Calculated properties

BaB4O7 [Pnma]; DFT (r2SCAN); electronic permittivity by r2SCAN 3.15
TaAl6Lu17O36 [P1]; DFT (r2SCAN) (remark: the magnetic order is undecided); net moment 0.0 μB per atom
TmIrO4 [P2/c]; DFT (r2SCAN) (remark: 4f moments left out); net moment 0.0 μB per atom
Bi3Pt2 [P63/mmc]; DFT (r2SCAN); calculated band gap 0.0 eV
TaGaSrBaO6 [F-43m]; DFT (r2SCAN); bulk modulus 178 GPa
LiZnN (lithium zinc nitride) [F-43m]; DFT (r2SCAN); density 4.96 g/cm³; cohesive energy 2.99 eV/atom [lab value: density = 4.61 g/cm³ (antifluorite type)]
NbTi2O6 [P42/mnm], element: H; DFT (r2SCAN); mean binding energy of H in the voids -0.61 eV; swelling on filling with H 2.0 %; H atoms taken up per formula unit 0.5
eulytine (bismuth orthosilicate), interstitial magnesium; the study of a defect (r2SCAN, against HSE06's band edges); defect's formation energy in mid-gap, under the growth that favours it 2.50 eV; interstitial's formation energy in mid-gap, from its element -1.38 eV
InHgAsTe [R3m]; r2SCAN+rVV10; net moment 0.0 μB per atom
FeErB [P4/nmm]; r2SCAN+rVV10; exfoliation energy 115.7 meV/Å²; exfoliation energy without the dispersion term 96.26 meV/Å²
InMgI3 [Cmcm]; hybrid DFT (HSE06); calculated band gap 3.1 eV
TlCdI3 (thallium cadmium triiodide) [Pnma]; r2SCAN+rVV10; energy of formation -0.7 eV per atom
PbS2 [P42/nmc]; HSE06+D3; calculated least direct gap 0.57 eV; calculated band gap with spin-orbit coupling 0.58 eV; density 5.89 g/cm³; energy above competing phases 425 meV/atom
monoclinic MoY2O6; DFT (r2SCAN); net moment 0.0 μB per atom
ordered Mg0.5Zn0.5Se [I-42d]; hybrid DFT (HSE06); volume 25 Å³ per atom
Ta6Sr3Si4O26 [P-62m]; DFT (r2SCAN); bulk modulus 95 GPa